Calculated properties

compound & case & method & remark & result \\
\hline
non-crystalline InGaZnO4 & O atom (bonded to 3 In and 1 Zn; 3.69 Å from the defect) at interstitial H (charge -1; as a hydroxyl; nearest metals Ga at 2.4 Å, Zn at 2.6 Å, In at 2.8 Å, Ga at 3.1 Å and Zn at 3.3 Å) & HSE06 on r2SCAN geometries & such values missed their lab check; a learned potential made the glass; metals trap two of the electrons, and in HSE06 such forms are almost never as stable as charge +1; includes a lasting rearrangement of the glass & quadrupole coupling C_Q of ¹⁷O -1.53 MHz \\
W substituting for one Si atom at a depth of 4.5 Å in Si-terminated IrSi(011) & axis convention b < a < c & BEEF-vdW on rescaled rev-vdW-DF2 geometries & the same calculation in rev-vdW-DF2 missed its lab check on pure metals; a whole plane shifted sideways, so it may depend on the slab's size & substitution energy (W taken from solid W, Si returned to solid Si) 2.28 eV \\
amorphous indium gallium zinc oxide with an atomic ratio of In:Ga:Zn = 10:1:1 & In atom (bonded to 5 O; to 6 O without the defect; 2.26 Å from the defect) at an O vacancy (charge +2; the missing O was bonded to 3 In; nearest metals In at 2.3 Å, In at 2.5 Å, In at 3.0 Å, In at 3.2 Å and In at 3.5 Å) & r2SCAN & such values missed their lab check, which had only other elements; a learned potential made the glass & quadrupole coupling C_Q of ¹¹⁵In -225 MHz; field-gradient asymmetry η 0.83 \\
bare Ru(0001) & reaction HfCp(NMe2)3 → C11H22HfN3* + H* (by C-H scission; HfCp(NMe2)3 = (cyclopentadienyl)tris(dimethylamido)hafnium) at a full inhibitor layer of acetic acid (bound by AcOH → C2H3O2* + ½ H2; 7.6 per nm²), 1.57 nm² cell & optB88-vdW//r2SCAN+rVV10 & not checked against measurements; from a constrained structure, not a true saddle; the inhibitors move aside, over an unknown barrier & transition-state energy (relative to the separated reactants) 4.03 eV; activation barrier (from the adsorbed state) 4.80 eV; shift of the transition-state energy by the inhibitor (inhibited less uninhibited surface, each at its best site) 6.20 eV \\